Calculated properties

monoclinic HfO2 (P21/c), W on Hf's site next to interstitial H, charge -1, spin 1, about C1 symmetry, nucleus: O with 3 Hf at 2.07 to 2.16 Å and 1 W at 2.67 Å, 2.67 Å from the atom with the most spin by DD-PBE0 on HSE06 geometries → ¹⁷O hyperfine coupling (Axx + Ayy + Azz)/3 -20.3 MHz, ¹⁷O anisotropic hfi parameter (A∥ − a)/2 -3.12 MHz, ¹⁷O CQ 0.56 MHz, Voronoi spin population of the atom 0.061 electrons